Mg2Mn2Ta2O9 [P-3c1] by r²SCAN -> calculated band gap 2.58 eV
Zr2ZnGa3 (31-1) [Cm] by r²SCAN (remark: on the Ga side of (31−1), with the saddle 0.16 eV below the gas) -> barrier to splitting gaseous NH3 in r2SCAN 0.00 eV
Rb2V3O8 [P4bm] by r²SCAN -> volume 17.1 Å³ per atom
ScZrGe4 [Amm2] by r²SCAN -> volume 18.3 Å³ per atom
Sb(TeO3)Cl [Pnma] by HSE06 -> calculated band gap 4.48 eV
Cu2Ga2Te3Se [C2], (11-1) surface by r2SCAN+rVV10 -> surface energy 0.50 J/m²
Zr27Ti26C54As [P-1], element: As by a learned potential, harmonic, on a structure that the potential relaxed and DFT didn't -> lowest optical phonon at Γ (negative if imaginary) by a learned potential 71 cm⁻¹, highest phonon at Γ without the LO shift by a learned potential 695 cm⁻¹, lowest phonon among the waves that double the cell (negative if imaginary) by a learned potential 68 cm⁻¹, most imaginary phonon (negative, or 0 if there is none) by a learned potential 0 cm⁻¹, top of the phonon spectrum by a learned potential 705 cm⁻¹, mean phonon frequency by a learned potential 409 cm⁻¹
KCuF4 [I4/mcm] by r2SCAN+U -> density 3.24 g/cm³, energy above competing phases 42 meV/atom
Na3Ca2SbS6 [C2/m] by r²SCAN -> energy of formation -1.43 eV per atom
YSn2 (151) [Cmcm] by r²SCAN (remark: perhaps lowered by a distortion) -> surface energy 0.87 J/m²
Bi2GeO5 [Cmc21] by r2SCAN+D4 -> shear modulus 46 GPa, Young's modulus 115 GPa
Y4ZnI5 [C2/m] by r2SCAN+rVV10 -> energy of formation -1.21 eV per atom
Y2Pt7Al12 [P-6] by r²SCAN -> bulk modulus 141 GPa
Ti3Mn2Rh [P4/mmm], (201) surface by r²SCAN -> surface energy 2.13 J/m²
BaPt3Si [P4mm] by r²SCAN -> volume 19.7 Å³ per atom
Na2PtS2 [Cmc2_1] by optB86b-vdW -> density 5.08 g/cm³, energy above competing phases -29 meV/atom